formula & space group & case & method & remark & result \\
\hline
baddeleyite (ZrO2) & - & point defect Te_O, charge -1, spin 1/2, on the O site with 3 Zr at a mean 2.09 Å, about C1 symmetry, nucleus: Zr with 7 O at 2.06 to 2.26 Å, 3.22 Å from the atom with the most spin & PBEsol on HSE06 geometries & - & Voronoi atomic spin population ρ 0.056 electrons \\
HfO2 & Pca21 & Al on Hf's site next to N on O's site, charge -1, spin 1/2, on the O site with 3 Hf at a mean 2.10 Å, about C1 symmetry, nucleus: O with 3 Hf at 2.02 to 2.10 Å, 2.9 Å from the atom with the most spin & r2SCAN on HSE06 geometries & the electron may be partly the host's own & Voronoi atomic spin population ρ 0.017 electrons \\
4H-SiC & P63mc & P on C's site next to Ti on Si's site, 4H polytype, charge 0, spin 1/2, on the quasi-cubic site of C and the quasi-cubic site of Si, about Cs symmetry, nucleus: C with 3 Si at 1.83 to 1.86 Å and 1 Ti at 1.97 Å, 1.97 Å from the atom with the most spin & r2SCAN on HSE06 geometries & not fully relaxed & Voronoi atomic spin population ρ -0.010 electrons \\
diamond cubic Si & Fd-3m & interstitial Mg, charge +1, spin 1/2, about Td symmetry, nucleus: Si with 4 Si at 2.36 to 2.43 Å and 1 Mg at 2.78 Å, 2.78 Å from the atom with the most spin, mean of 6 alike & r2SCAN on HSE06 geometries & probably depends on the cell's size; sensitive to the k-mesh & Voronoi atomic spin population ρ 0.008 electrons \\
HfZrO4 & Pc & Ga on Hf's site next to Ti on Hf's site, polar orthorhombic phase, Hf and Zr in alternate (001) planes, charge 0, spin 1/2, about C1 symmetry, nucleus: Ti with 7 O at 1.85 to 2.38 Å, part of the defect, 1.85 Å from the atom with the most spin & hybrid DFT (HSE06) & a lower, rearranged state exists & Voronoi atomic spin population ρ -0.036 electrons; net s-electron spin within the atom's projector augmented-wave sphere -0.002 electrons; net p-electron spin within the atom's projector augmented-wave sphere -0.004 electrons; d-projected spin magnetization within the atom's PAW sphere -0.034 electrons \\